Simulation summary

lithium cyanide (LiCN) [Pnma, no. 62] was studied in AFQMC on cohesion (against r²SCAN), where its correction by AFQMC to the cohesive energy equals 0.09 eV per atom. Within AFQMC on cohesion (against r²SCAN), Be2Ge2AsP3 [C2] is found to have a correction by AFQMC to the cohesive energy of 0.05 eV per atom. zirconium nitride fluoride (ZrNF) [P21/c, no. 14] was studied in AFQMC on cohesion (against r²SCAN), where its correction by AFQMC to the cohesive energy equals 0.16 eV per atom. B3 beryllium telluride was studied in AFQMC on cohesion (against r²SCAN+rVV10), where its correction by AFQMC to the cohesive energy equals -0.16 eV per atom.